Calculated properties

monoclinic NaCaMgAlS4 (No. 7)
functional: DFT-r2SCAN
theoretical density: 2.37 g/cc
cohesive energy per atom: 4.21 eV/atom

WC-type ZrS (P-6m2)
functional: DFT-r2SCAN
theoretical density: 5.72 g/cc
energy above the convex hull of competing phases: -196 meV/atom
cohesive energy per atom: 6.18 eV/atom
Fermi-level density of states: 0.07 per eV per atom

trigonal BaCu2SnTe4 (No. 152), temperature: 600, bands: hse06, carriers: electrons, doping: 19
functional: r²SCAN's bands fitted to HSE06's (with spin-orbit coupling)
band-gap energy of the bands employed, from HSE06 with spin-orbit coupling (SOC): 0.74 eV

tetragonal SrCuAl3 (No. 107)
functional: DFT-r2SCAN
compression modulus: 67 GPa

cubic Sn4Bi3 (No. 220)
functional: r²SCAN+rVV10
magnetic moment: 0.0 μB/atom

Sr2Br3F13 (P-1)
functional: PBE0, of the electrons alone, at long wavelengths
birefringence: 0.093
refractive index: 1.445

tetragonal Ag2BeSiTe4 (No. 82), temperature: 300
functional: DFT-PBEsol
phonon contribution to the thermal conductivity along c at room temperature (Peierls–Boltzmann equation, GGA-PBEsol): 1.91 W/m·K

tetragonal Be2SnGeP4 (No. 82)
functional: DFT-HSE06
atomic volume: 19 Å^3/atom

monoclinic BaSrZr2SeS5 (No. 11)
functional: r²SCANh
high-frequency relative permittivity: 6.48
lowest optical phonon frequency at Γ: 50 cm⁻¹
ω_max(Γ) with LO–TO splitting: 376 cm⁻¹

stannite copper cadmium germanium selenide (No. 121)
functional: DFT-HSE06
calculated minimum direct band gap: 0.93 eV
theoretical density: 5.58 g/cc
energy above the convex hull of competing phases: -13 meV/atom
experiment: band gap 1.29 eV (α, stannite type), density 5.707 g/cm³ (stannite, 300 K, X-ray)

trigonal K2HfTe2Cl (No. 164)
functional: DFT-PBEsol
compression modulus: 32 GPa

tetragonal Cs2PbGe (No. 110)
functional: r²SCAN+rVV10
compression modulus: 14 GPa